With DFT-PBEsol, we obtain for the Co_Cu defect in fluorite-type CuAl2 (25% Co) a mean density of states in a window of roughly ±0.4 eV centred on EF of 0.386 states/eV per atom.
With DFT-PBE, we obtain for the neutral V_Mn defect in Cu3Au-type Pt3Mn (32-atom cell) a mean density of states in a window of roughly ±0.4 eV centred on EF of 0.889 states/eV per atom, a spin polarization P close to the Fermi level of 24.50 %, a total spin moment per cell of 28.8 Bohr magnetons and a largest single-site spin moment (m_max) of 3.838 Bohr magnetons.
Calculations on the neutral V_O defect in LiInO in P4/mmm (24-atom cell) with revTPSS yield a mean density of states in a window of roughly ±0.4 eV centred on EF of 0.173 states/eV per atom.
With r2SCAN+SOC, we obtain for V5B2Si in Fmmm a mean density of states in a window of roughly ±0.4 eV centred on EF of 0.399 states/eV per atom.
With DFT-r2SCAN, we obtain for TaWMo in I4mm a mean density of states in a window of roughly ±0.4 eV centred on EF of 0.398 states/eV per atom.
Calculations on the P_C defect (next to 3 Si and 1 Ta) in TaSiC2 in R3m (1 in 14) with MS2 yield a mean density of states in a window of roughly ±0.4 eV centred on EF of 0.311 states/eV per atom.
With DFT-PBEsol, we obtain for Bi substituting for Sn (site 1 of 2) in Au3Ag3Sn2 in P-6m2 (25% Bi) (remark: doubtful) a mean density of states in a window of roughly ±0.4 eV centred on EF of 0.278 states/eV per atom.
Calculations on TiTaAl6 in P4/mmm with revTPSS yield a mean density of states in a window of roughly ±0.4 eV centred on EF of 0.309 states/eV per atom.